DFT results

| crystal | space group | case | experiment | theory | remark | result |
|---|---|---|---|---|---|---|
| Ni₉Fe₂Mn | P4/mmm | +3% biaxial strain in the (110) plane | - | revPBE | - | D(E) averaged from about 0.4 eV below to about 0.4 eV above EF 0.803 states/eV per atom; spin polarisation near the Fermi level -40.16 %; largest local magnetic moment (spin contribution) 3.279 Bohr magnetons |
| ReVMo₂S₈ | P6̄m2 | - | - | r²SCAN+rVV10 | - | D(E) averaged from about 0.4 eV below to about 0.4 eV above EF 0.256 states/eV per atom; spin polarisation near the Fermi level 14.32 %; largest local magnetic moment (spin contribution) 0.801 Bohr magnetons |
| Co₇Hf₄Ge₆ | Im3̄m | -0.75% biaxial strain in the (110) plane | - | rev-vdW-DF2 | - | D(E) averaged from about 0.4 eV below to about 0.4 eV above EF 0.473 states/eV per atom |
| Pd4Cu5Sn3 | P3m1 | on the lattice of Ni4Cu5Sn3 | - | LDA | - | D(E) averaged from about 0.4 eV below to about 0.4 eV above EF 0.296 states/eV per atom |
| CuSe2 | Pa-3 | - | - | PBEsol | - | D(E) averaged from about 0.4 eV below to about 0.4 eV above EF 0.568 states/eV per atom |
| Pb₃Sn₃C₄Ge₂ | P3m1 | - | - | r²SCAN | - | D(E) averaged from about 0.4 eV below to about 0.4 eV above EF 0.202 states/eV per atom |
| Zn₃Mn | P4/mmm | - | Zn3Mn (α): ordered moment = 2.5 μB (for Mn, neutron diffraction) | PBE | - | D(E) averaged from about 0.4 eV below to about 0.4 eV above EF 0.434 states/eV per atom; largest local magnetic moment (spin contribution) 2.949 Bohr magnetons |
| chromium nitride (CrN) | I4/mmm | +2.4% biaxial strain in the (001) plane, other dimensions held | - | r²SCAN | doubtful | D(E) averaged from about 0.4 eV below to about 0.4 eV above EF 0.128 states/eV per atom |
| VTl₂CS | P6̄m2 | no spin | - | PBE | - | D(E) averaged from about 0.4 eV below to about 0.4 eV above EF 0.587 states/eV per atom |
| Cu₃Ba₂ScO₇ | Pmmm | - | - | revTPSS | doubtful | D(E) averaged from about 0.4 eV below to about 0.4 eV above EF 0.271 states/eV per atom |
| TaZrHfN₃ | P3m1 | - | - | PBE+D3(BJ)-ATM+SOC | - | D(E) averaged from about 0.4 eV below to about 0.4 eV above EF 0.358 states/eV per atom |
| V₃NbTa₄C₄ | Pm | - | - | LDA | - | D(E) averaged from about 0.4 eV below to about 0.4 eV above EF 0.455 states/eV per atom |